{"formula": "β-Ga2O3", "sg": "C2/m", "case": "Mo on Ga's site, on the Ga site with 4 O neighbours at a mean 1.84 Å, net spin 0 μB at charge +3 and 1 μB at charge +2, in a metastable form at charge +2", "xc": "HISS", "remark": "such values missed their lab check", "vertical transition energy for radiative electron capture, initial charge state +3 [eV]": 1.91, "vertical optical ionization energy, electron to the conduction band, initial charge state +2 [eV]": 4.63}